With HSE06, we obtain for the rhombohedral Ag4Cu(10-11) surface (space group #166) (9.8 Å film) (remark: doubtful: it includes the strain energy of another functional's geometry) a surface energy of 0.9 J/m².
Calculations on the orthorhombic Co2GeNi2Si3(110) surface (space group #42) (8.8 Å film) with HISS (remark: doubtful: it includes the strain energy of another functional's geometry) yield a surface energy of 1.1 J/m².
Calculations on the monoclinic HfMg3N6Ti2(010) surface (space group #12) (9.2 Å film) with HSEsol (remark: doubtful: it includes the strain energy of another functional's geometry) yield a surface energy of 2.6 J/m².
With r2SCAN+D3(BJ), we obtain for the monoclinic KRbSe5(010) surface (space group #8) (16.8 Å film) a surface energy of 0.4 J/m².
Calculations on the monoclinic As2Ga3In2N3(010) surface (space group #8) (7.2 Å film) with r²SCAN yield a surface energy of 0.6 J/m².
In experiments on O2Ti (rutile, P42/mnm), the mean surface energy is 2.2 J/m² (surface enthalpy). With rigid-ion Morse (force field), we obtain for the rutile O2Ti(001) surface (7.4 Å film) a surface energy of 2.3 J/m².
With AM05, we obtain for the tetragonal Ag8Al(100) surface (space group #139) (17.1 Å film) (remark: doubtful: it includes the strain energy of another functional's geometry) a surface energy of 1.3 J/m².
Calculations on the (0001) surface of Cu3In2 (space group P-3m1) (21.5 Å film) with HSE06 (remark: doubtful: it includes the strain energy of another functional's geometry) yield a surface energy of 1.1 J/m².
With MACE-MPA-0 (machine-learned potential), we obtain for the monoclinic AgO2Pd(100) surface (space group #12) (5.7 Å film) a surface energy of 0.8 J/m².
Calculations on the monoclinic GaO5SrTa(110) surface (space group #15) (10.4 Å film) with PBEsol yield a surface energy of 0.9 J/m².
With SevenNet-0 (machine-learned potential), we obtain for the hexagonal AsC2GaTi4(11-20) surface (space group #187) (6.2 Å film) a surface energy of 1.9 J/m².
With r²SCAN, we obtain for the monoclinic MoNb2W8(001) surface (space group #12) (13.7 Å film) a surface energy of 3.8 J/m².
Calculations on the tetragonal AsO4Pd(110) surface (space group #109) (6.9 Å film) with r2SCAN+D3(BJ)-ATM yield a surface energy of 0.6 J/m².
Calculations on the cubic B6Y(110) surface (space group #221) (14.4 Å film) with PBEsol yield a surface energy of 2.9 J/m².
With HSE06, we obtain for the (010) surface of Sr2HfTe4 (space group Pbam) (13.1 Å film) a surface energy of 0.5 J/m².
With r²SCAN, we obtain for the (11-20) surface of Hf2InC (space group R3m) (8.2 Å film) a surface energy of 2.3 J/m².
Calculations on the tetragonal Ru5Sc4W(110) surface (space group #123) (8.9 Å film) with HSE06 (remark: doubtful: it includes the strain energy of another functional's geometry) yield a surface energy of 2.2 J/m².
With MS1, we obtain for the tetragonal Al4GePt(101) surface (space group #123) (6.9 Å film) (remark: doubtful: it includes the strain energy of another functional's geometry) a surface energy of 1.0 J/m².
Calculations on the (110) surface of AgSn4Se5 (space group I4/m) (13.0 Å film) with BEEF-vdW (remark: doubtful: it includes the strain energy of another functional's geometry) yield a surface energy of 0.3 J/m².
Calculations on the rhombohedral AsCaLaSe(11-20) surface (space group #160) (10.7 Å film) with r²SCAN yield a surface energy of 1.0 J/m².
Calculations on the monoclinic Br2Fr5I3(110) surface (space group #12) (10.1 Å film) with r2SCAN+D3(BJ)-ATM yield a surface energy of 0.2 J/m².
With HSE06, we obtain for the tetragonal AlPd2ScSr(100) surface (space group #119) (8.5 Å film) (remark: doubtful: it includes the strain energy of another functional's geometry) a surface energy of 1.0 J/m².
Calculations on the tetragonal Pd5Zr3(110) surface (space group #123) (4.9 Å film) with HSE06 (remark: doubtful: it includes the strain energy of another functional's geometry) yield a surface energy of 1.5 J/m².
Calculations on the rhombohedral Cl6CsI(11-20) surface (space group #166) (5.0 Å film) with HSE06 yield a surface energy of 0.0 J/m².
With r2SCAN+SOC, we obtain for the orthorhombic GeHfMo(001) surface (space group #62) (12.4 Å film) (remark: doubtful: it includes the strain energy of another functional's geometry) a surface energy of 2.3 J/m².
Calculations on the tetragonal GaZn4Zr5(110) surface (space group #123) (8.7 Å film) with PET-MAD-S 1.6 (machine-learned potential) yield a surface energy of 1.8 J/m².
With PBEsol, we obtain for the tetragonal TeTi2(110) surface (space group #139) (12.3 Å film) a surface energy of 1.2 J/m².
Calculations on the monoclinic S2SnSr(100) surface (space group #11) (12.6 Å film) with LDA (remark: doubtful: it includes the strain energy of another functional's geometry) yield a surface energy of 0.7 J/m².
With rMS-RPBEl, we obtain for the cubic AlCuIrTi(110) surface (space group #216) (10.7 Å film) (remark: doubtful: it includes the strain energy of another functional's geometry) a surface energy of 1.9 J/m².
Calculations on the (11-20) surface of TiPtGa (space group P63/mmc) (8.7 Å film) with r2SCAN+rVV10 (remark: doubtful: it includes the strain energy of another functional's geometry) yield a surface energy of 2.2 J/m².
In experiments on Cu0.6Au0.4 (alloy), the mean surface energy is 0.93 J/m² (1123 K). With r2SCAN+rVV10, we obtain for the rhombohedral Au2Cu3(0001) surface (space group #166) (3.6 Å film) a surface energy of 1.7 J/m².
Calculations on the tetragonal C4NbTa2Ti(100) surface (space group #119) (4.4 Å film) with HSE06 (remark: doubtful: it includes the strain energy of another functional's geometry) yield a surface energy of 1.9 J/m².